Computed values

Formula  Symmetry  Method  Result
HfPd₃In₂  Cmmm  r2SCAN  shear modulus G 43.0 GPa; tensile modulus 116 GPa; Poisson's ratio 0.35; density 11.3 g/cm3; inverse volume compressibility 132 GPa; universal anisotropic index 0.40
Ti₂VAl  Cmcm  r2SCAN  ε2^inter(0.5 eV) 45; ε2^inter(0.75 eV) 35; ε2^inter(1 eV) 28; ε2^inter(1.25 eV) 26; ε2^inter(1.5 eV) 26; ε2^inter(2 eV) 26
BaCoF₅  C2/m  r²SCAN+U  shear modulus G 32.2 GPa; tensile modulus 82.2 GPa; Poisson's ratio 0.28; density 5.03 g/cm3; inverse volume compressibility 58.2 GPa; universal anisotropic index 1.9
NaAgMoCl₆  P-31c  r²SCAN+U shifted to the HSE06 gap  computed energy difference ΔE (absorption onset minus band gap) 0.20 eV; lowest photon energy with direct absorption coefficient α_dir ≥ 10 μm⁻¹ 3.04 eV; 589 nm absorption coefficient due to k-conserving transitions 2.5 per μm; maximum theoretical PV efficiency for a 0.5-micrometer-thick absorber (direct absorption only) 23.7 %
Y₄NSe₂S  P2/m  r2SCAN  unscreened plasma frequency 3.20 eV; vF,rms 4.85 ×10⁵ m/s; bulk resistivity × electron mean free path 25.1 ×10⁻¹⁶ Ω m²; ωp,min 2.31 eV; largest principal plasma frequency 3.67 eV; resistivity × MFP along the best axis 20.4 ×10⁻¹⁶ Ω m²
potassium perbromate  Pnma  r2SCAN  m*h,b 6.4 m_0; c-axis hole effective mass 10 m_0; a-axis hole mass mh,a 28 m_0
ZrPd2Zn2  C2/m  r2SCAN  Pd quadrupolar coupling constant CQ (absolute value) 68.8 MHz; max. NQR freq. (Pd) 20.4 MHz; Vzz at the Zn nucleus -1.37 ×10²¹ V/m²; zinc electric field gradient (EFG) asymmetry parameter 0.53; Zn quadrupolar coupling constant CQ (absolute value) 4.05 MHz; max. NQR freq. (Zn) 1.16 MHz
Cs₂LiCuH₄  Fddd  r2SCAN  5p orbital population per Cs atom (occupied states) 6.0; occupied Cs 5p band centre relative to the VBM -9.25 eV; 3d orbital population per Cu atom (occupied states) 9.8; occupied Cu 3d band centre relative to the VBM -1.47 eV; 1s orbital population per H atom (occupied states) 1.5; occupied H 1s band centre relative to the VBM -2.74 eV
InAlW2O8  P-3m1  r²SCAN+U  elastic stiffness C11 140 GPa; elastic stiffness C12 62.8 GPa; elastic stiffness C13 18.8 GPa; elastic stiffness C33 36.2 GPa; elastic stiffness C44 21.9 GPa; elastic stiffness C14 -1.7 GPa
chalcopyrite copper aluminum diselenide  I-42d  r2SCAN  density-of-states mass of conduction electrons 0.16 m_0; conduction band effective density of states Nc at 300 K 1.6e+18 per cm³; energy difference between the first and second conduction bands 0.53 eV; hole effective mass mh* 0.98 m_0; mdh* 1.0 m_0; effective density of states for holes at T = 300 K 2.6e+19 per cm³
Co₂Rh₅Ir₃  C2/m  r2SCAN  magnitude of the spin contribution to the cobalt magnetic moment in the presence of SOC 2.09 μ_B
CuScTe₂  P3m1  r²SCAN+rVV10  mean Cu Bader volume 15.8 Å^3; mean Sc Bader volume 12.0 Å^3; mean Te Bader volume 37.3 Å^3
Al₂GeO₄(OH)₂  C2/c  r2SCAN  3p orbital population per Al atom (occupied states) 0.7; occupied Al 3p band centre relative to the VBM -3.66 eV; 4s orbital population per Ge atom (occupied states) 0.6; occupied Ge 4s band centre relative to the VBM -7.24 eV; 4p orbital population per Ge atom (occupied states) 1.0; occupied Ge 4p band centre relative to the VBM -4.06 eV
La₂Mg  I4/mmm  r2SCAN  unscreened plasma frequency 3.42 eV; vF,rms 4.81 ×10⁵ m/s; bulk resistivity × electron mean free path 21.3 ×10⁻¹⁶ Ω m²; ωp,min 3.33 eV; largest principal plasma frequency 3.58 eV; resistivity × MFP along the best axis 20.2 ×10⁻¹⁶ Ω m²
LaNiSn  Pnma  r2SCAN  E_f -0.6 eV atom⁻¹
PbAs₂O₆  P6₃/mcm  r2SCAN  in-plane electron effective mass m*ab 0.37 m_0; conduction-band effective mass along c 0.43 m_0
Ti6Ir5Cu  Immm  r2SCAN  ratio of absorption cross-section to particle volume for a small sphere suspended in water at wavelengths of 400 to 700 nm 11 μm²/μm³; ratio of absorption cross-section to particle volume for a small sphere suspended in water at wavelengths of 700 to 1350 nm 4.5 μm²/μm³
TaNb₄Sb₄  I4/m  r2SCAN  Nb quadrupolar coupling constant CQ (absolute value) 33.9 MHz; max. NQR freq. (Nb) 5.65 MHz; Vzz at the Sb nucleus -15.7 ×10²¹ V/m²; antimony electric field gradient (EFG) asymmetry parameter 0.26; Sb quadrupolar coupling constant CQ (absolute value) 206 MHz; max. NQR freq. (Sb) 60.9 MHz
BaRh₆B₄  P6/mmm  r2SCAN  CIELAB lightness L* 76; color coordinate a* 2; b* value 9; CIELAB chroma 9
BaAs₃  P2₁/c  r²SCAN+rVV10  Vzz at the Ba nucleus -5.41 ×10²¹ V/m²; barium electric field gradient (EFG) asymmetry parameter 0.42; Ba quadrupolar coupling constant CQ (absolute value) 30.9 MHz; max. NQR freq. (Ba) 15.9 MHz
Pb₄AlSb₃O₁₃  R3m  r2SCAN  5s orbital population per Sb atom (occupied states) 0.7; occupied Sb 5s band centre relative to the VBM -8.64 eV; 5p orbital population per Sb atom (occupied states) 1.1; occupied Sb 5p band centre relative to the VBM -5.23 eV; 2p orbital population per O atom (occupied states) 5.0; occupied O 2p band centre relative to the VBM -2.82 eV
ordered ScPt₂Ga₀.₅Al₀.₅  P4/mmm  r2SCAN  V/N 16 Å3/atom
Fr₂FeF₆  I4/mmm  r²SCAN+U  mean Fr Bader volume 39.5 Å^3; mean Fe Bader volume 6.3 Å^3; mean F Bader volume 15.9 Å^3
LiMg2In3  Cmmm  r2SCAN  ε1 at 633 nm -16; imaginary part of the dielectric function at 633 nm 17
LiLuPtPb  F-43m  r2SCAN  ε1 at 633 nm 20; imaginary part of the dielectric function at 633 nm 20
CsRb₂PaS₄  C2/m  r²SCAN+rVV10  Vzz at the Cs nucleus -19.4 ×10²¹ V/m²; cesium electric field gradient (EFG) asymmetry parameter 0.27; Cs quadrupolar coupling constant CQ (absolute value) 1.61 MHz; max. NQR freq. (Cs) 0.342 MHz; Vzz at the Rb nucleus -2.80 ×10²¹ V/m²; rubidium electric field gradient (EFG) asymmetry parameter 0.51
La2NiPt4Ga3  P-4m2  r2SCAN  elastic stiffness C11 168 GPa; elastic stiffness C12 112 GPa; elastic stiffness C13 122 GPa; elastic stiffness C33 174 GPa; elastic stiffness C44 39.6 GPa
Ba2VO4Cl  Pbcm  r2SCAN  Vzz at the V nucleus 3.33 ×10²¹ V/m²; vanadium electric field gradient (EFG) asymmetry parameter 0.02; V quadrupolar coupling constant CQ (absolute value) 4.18 MHz; max. NQR freq. (V) 0.896 MHz; Vzz at the Cl nucleus -1.80 ×10²¹ V/m²; chlorine electric field gradient (EFG) asymmetry parameter 0.47
Li₂YbGeO₂S₂  C2  r²SCAN shifted to the HSE06 gap  589 nm refractive index along an indicatrix axis inclined at 9° to a 2.23; refractive index (589 nm, nearly ⊥ ab plane) 2.29; RI at 589 nm (along b) 2.31
fischesserite Ag₃AuSe₂  -  r2SCAN  K0 57 GPa
ScIrPdGa  F-43m  r2SCAN  ε2^inter(0.5 eV) 37; ε2^inter(0.75 eV) 42; ε2^inter(1 eV) 38; ε2^inter(1.25 eV) 16; ε2^inter(1.5 eV) 12; ε2^inter(2 eV) 10
NiCr₂S₄  C2/m  r²SCAN shifted to the HSE06 gap  static refractive index n(0) 3.41; ε∞ 11.6; refractive index at 589 nm 3.88; birefringence Δn at long wavelengths 0.238; birefringence Δn at 589 nm 0.708; lowest photon energy with direct absorption coefficient α_dir ≥ 1 μm⁻¹ 1.65 eV